DFT results

Task: estimate the B2GP-PLYP-D3(BJ)//ωB97X-D3(BJ) result for gaseous Rh(CO)(N2)⁺ (triplet, cation of: carbonyl(dinitrogen)rhodium) (remark: the singlet is spin-contaminated, so the true gap may differ much).
Answer: singlet–triplet splitting ΔEST (singlet minus triplet, no ZPE) 0.24 eV

Q: What does r2SCAN-D4//ωB97X-D3(BJ) give for gaseous RhO⁻ (triplet, anion of: rhodium monoxide) (remark: the singlet is spin-contaminated, so the true gap is probably about twice this)?
A: The singlet–triplet splitting ΔEST (singlet minus triplet, no ZPE) is 0.31 eV.

Q: What does B2GP-PLYP-D3(BJ)//ωB97X-D3(BJ) give for gaseous Ni(NMe2)⁺ (triplet, cation of: (dimethylamido)nickel) (remark: the singlet is spin-contaminated, so the true gap is probably about twice this)?
A: The singlet–triplet splitting ΔEST (singlet minus triplet, no ZPE) is 0.08 eV.

Q: What does ωB97M-V//ωB97X-D3(BJ) give for gaseous RuBr2(CO) (name: dibromo(carbonyl)ruthenium) (remark: the singlet is spin-contaminated, so the true gap may differ much)?
A: The singlet–triplet splitting ΔEST (singlet minus triplet, no ZPE) is 0.26 eV.

Q: What does PBE0-D3(BJ)//ωB97X-D3(BJ) give for gaseous S(OH)⁺ (triplet, cation of: hydroxosulfur) (remark: the singlet is spin-contaminated, so the true gap is probably about twice this)?
A: The singlet–triplet splitting ΔEST (singlet minus triplet, no ZPE) is 0.27 eV.

Q: What does r2SCAN-D4//ωB97X-D3(BJ) give for gaseous SiCl⁻ (triplet, anion of: chlorosilylidyne radical) (remark: the singlet is spin-contaminated, so the true gap is probably about twice this)?
A: The singlet–triplet splitting ΔEST (singlet minus triplet, no ZPE) is 0.18 eV.

Task: estimate the B2GP-PLYP-D3(BJ)//ωB97X-D3(BJ) result for gaseous Ni(EtCp)⁻ (triplet, anion of: (ethylcyclopentadienyl)nickel) (remark: the singlet is spin-contaminated, so the true gap is probably about twice this; a ground state's spin is unsure).
Answer: singlet–triplet splitting ΔEST (singlet minus triplet, no ZPE) 0.12 eV

Q: What does r2SCAN-D4//ωB97X-D3(BJ) give for gaseous Sn(O2CH)⁻ (triplet, rearranged, anion of: (formato)tin) (remark: the singlet is spin-contaminated, so the true gap is probably about twice this)?
A: The singlet–triplet splitting ΔEST (singlet minus triplet, no ZPE) is 0.20 eV.

Q: What does B2GP-PLYP-D3(BJ)//ωB97X-D3(BJ) give for gaseous MoOCl(OH) (name: chloro(hydroxo)oxomolybdenum) (remark: the singlet is spin-contaminated, so the true gap may differ much)?
A: The singlet–triplet splitting ΔEST (singlet minus triplet, no ZPE) is 0.23 eV.

Task: estimate the PBE0-D3(BJ)//ωB97X-D3(BJ) result for gaseous Os(OH)2 (name: dihydroxoosmium) (remark: the singlet is spin-contaminated, so the true gap may differ much; a ground state's spin is unsure).
Answer: singlet–triplet splitting ΔEST (singlet minus triplet, no ZPE) 0.18 eV

Q: What does ωB97M-V//ωB97X-D3(BJ) give for gaseous TaMeCl⁺ (triplet, cation of: chloro(methyl)tantalum) (remark: the singlet is spin-contaminated, so the true gap is probably about twice this)?
A: The singlet–triplet splitting ΔEST (singlet minus triplet, no ZPE) is 0.12 eV.

Q: What does r2SCAN-D4//ωB97X-D3(BJ) give for gaseous Mo(MeCp)(CO)2⁺ (triplet, cation of: dicarbonyl(methylcyclopentadienyl)molybdenum) (remark: the singlet is spin-contaminated, so the true gap may differ much; a ground state's spin is unsure)?
A: The singlet–triplet splitting ΔEST (singlet minus triplet, no ZPE) is 0.04 eV.

Q: What does PBE0-D3(BJ)//ωB97X-D3(BJ) give for gaseous TiCpF2⁻ (triplet, anion of: (cyclopentadienyl)difluorotitanium) (remark: the singlet is spin-contaminated, so the true gap may differ much; a ground state's spin is unsure)?
A: The singlet–triplet splitting ΔEST (singlet minus triplet, no ZPE) is 0.17 eV.

Task: estimate the r2SCAN-D4//ωB97X-D3(BJ) result for gaseous NiBr⁺ (triplet, cation of: nickel monobromide) (remark: the singlet is spin-contaminated, so the true gap is probably about twice this; a ground state's spin is unsure).
Answer: singlet–triplet splitting ΔEST (singlet minus triplet, no ZPE) 0.62 eV

Q: What does r2SCAN-D4//ωB97X-D3(BJ) give for gaseous Mo(NtBu)Cl⁻ (triplet, anion of: (tert-butylimido)chloromolybdenum) (remark: the singlet is spin-contaminated, so the true gap is probably about twice this)?
A: The singlet–triplet splitting ΔEST (singlet minus triplet, no ZPE) is 0.04 eV.

Q: What does ωB97M-V//ωB97X-D3(BJ) give for gaseous TiCl2(NH3) (name: amminedichlorotitanium) (remark: the singlet is spin-contaminated, so the true gap is probably about twice this)?
A: The singlet–triplet splitting ΔEST (singlet minus triplet, no ZPE) is 0.33 eV.

Q: What does PBE0-D3(BJ)//ωB97X-D3(BJ) give for gaseous WCl4Br⁻ (triplet, anion of: bromotetrachlorotungsten) (remark: the singlet is spin-contaminated, so the true gap is probably about twice this)?
A: The singlet–triplet splitting ΔEST (singlet minus triplet, no ZPE) is 0.34 eV.

Task: estimate the PBE0-D3(BJ)//ωB97X-D3(BJ) result for gaseous TiCl(OH)2⁻ (triplet, anion of: chlorodihydroxotitanium) (remark: the singlet is spin-contaminated, so the true gap may differ much; a ground state's spin is unsure).
Answer: singlet–triplet splitting ΔEST (singlet minus triplet, no ZPE) 0.15 eV

Q: What does B2GP-PLYP-D3(BJ)//ωB97X-D3(BJ) give for gaseous TiMe⁺ (triplet, cation of: methyltitanium) (remark: the singlet is spin-contaminated, so the true gap is probably about twice this)?
A: The singlet–triplet splitting ΔEST (singlet minus triplet, no ZPE) is 0.49 eV.

Q: What does ωB97M-V//ωB97X-D3(BJ) give for gaseous NS⁻ (triplet, anion of: nitrogen monosulfide) (remark: the singlet is spin-contaminated, so the true gap is probably about twice this)?
A: The singlet–triplet splitting ΔEST (singlet minus triplet, no ZPE) is 0.39 eV.

Q: What does B2GP-PLYP-D3(BJ)//ωB97X-D3(BJ) give for gaseous Nb(O)Me (name: methyloxoniobium) (remark: the singlet is spin-contaminated, so the true gap is probably about twice this)?
A: The singlet–triplet splitting ΔEST (singlet minus triplet, no ZPE) is 0.24 eV.

Task: estimate the B2GP-PLYP-D3(BJ)//ωB97X-D3(BJ) result for gaseous Nb(NtBu)H (name: (tert-butylimido)hydridoniobium) (remark: the singlet is spin-contaminated, so the true gap is probably about twice this).
Answer: singlet–triplet splitting ΔEST (singlet minus triplet, no ZPE) 0.21 eV

Q: What does r2SCAN-D4//ωB97X-D3(BJ) give for gaseous SeOBr⁻ (triplet, anion of: bromooxoselenium) (remark: a ground state's spin is unsure)?
A: The singlet–triplet splitting ΔEST (singlet minus triplet, no ZPE) is 0.19 eV.

Task: estimate the ωB97M-V//ωB97X-D3(BJ) result for gaseous IrF3Cl⁻ (triplet, anion of: chlorotrifluoroiridium) (remark: the singlet is spin-contaminated, so the true gap is probably about twice this).
Answer: singlet–triplet splitting ΔEST (singlet minus triplet, no ZPE) 0.37 eV